| Compound | Case | Method | Remark | Intrinsic-atomic-orbital (IAO) charge of Zr (ground state) [e] |
|---|---|---|---|---|
| Hf₀.₅Zr₀.₅O₂ on Si(001) with an interfacial SiO₂ layer | Zr atom (bonded to 6 O at 2.01 to 2.34 Å; 2.2 Å from the defect's centre; 3.1 Å into the amorphous Hf0.5Zr0.5O2 from the SiO2/Hf0.5Zr0.5O2 interface nearest the channel's lower face) at an O vacancy (charge 0; 0.9 Å into the amorphous Hf0.5Zr0.5O2 from the SiO2/Hf0.5Zr0.5O2 interface nearest the channel's lower face) in a stack | HSE06 | one small model of the interface | 1.54 |